| Formula | Symmetry | System | Functional | Remark | ΔE_sub [eV] |
|---|---|---|---|---|---|
| stannite Cu2ZnSiTe4 | I-42m | Te-site Sb (SbTe), 1 in every 16 substituted | HSE06 hybrid DFT | doubtful: it includes the strain energy of another functional's geometry | 1.22 |
| GaAl3PAs3 | Amm2 | As-site Sn (SnAs) (next to 4 Al), 1 in every 18 substituted | r2SCAN meta-GGA | - | 2.99 |
| BaAu2Ga2 | P4/nmm | Ga-site In (InGa) (4-fold site), 1 in every 16 substituted | DFT (PBEsol) | - | 0.13 |
| Sc3Fe8Ga | Cm | Fe-site Pt (PtFe) (site 1 of 4), 1 in every 24 substituted | r2SCAN meta-GGA | - | -1.82 |
| Cu3AsS4 | P-43m | S-site F (FS), 1 in every 16 substituted | MS-PBEl | doubtful: it includes the strain energy of another functional's geometry | -1.94 |
| chalcopyrite ZnGeAs2 | I-42d | Bi substituting for As, 1 in 16 | TM | doubtful: it includes the strain energy of another functional's geometry | 1.03 |
| TaMn2Ge | P4/mmm | Ta-site Pb (PbTa), 1 in every 8 substituted | DFT-LDA | doubtful: it includes the strain energy of another functional's geometry | 3.55 |
| D03 triiron aluminide | - | Fe-site Ru (RuFe) (next to 8 Fe), 1 in every 24 substituted | r2SCAN+rVV10 | doubtful: it includes the strain energy of another functional's geometry | 0.25 |
| CsCuS | Cmcm | Cl substituting for S, 1 in 12 | r2SCAN meta-GGA | doubtful: the cell isn't fully relaxed | 1.27 |
| C40 CrSi2 | P6222 | Mo substituting for Si, 1 in 18 | PET-OMat-S (machine-learned potential) | - | 1.87 |
| β-TaNO | P2_1/c | N-site Sb (SbN), 1 in every 16 substituted | DFT (PBEsol) | doubtful: the cell isn't fully relaxed | 9.05 |
| Sr2Au4Al3Ge | P-4m2 | As substituting for Ge, 1 in 4 | r2SCAN-L | doubtful: it includes the strain energy of another functional's geometry | -0.09 |
| NbCuIn2 | P4/mmm | Mo substituting for Nb, 1 in 8 | HSE06 hybrid DFT | - | 1.21 |
| chalcopyrite MgSiP2 | I-42d | Ir substituting for Si, 1 in 10 | HSE06 hybrid DFT | doubtful: it includes the strain energy of another functional's geometry | 1.83 |
| β-beryllium oxide | - | Be-site Se (SeBe), 1 in every 16 substituted | PET-OMat-S (machine-learned potential) | - | 9.75 |
| RuCu3Al8 | Pm-3m | Cu-site Pd (PdCu), 1 in every 6 substituted | PET-MAD-S 1.6 (machine-learned potential) | - | -1.30 |